Formula, Symmetry, Case, Theory, Relative energy E_rel (reference: P2 ordering) [meV per atom]
ZrHfSiO₆, P222₁, "P2221 site ordering, fraction of unlike pairs = 0%", MACE-MPA-0 (machine-learned potential), 1.388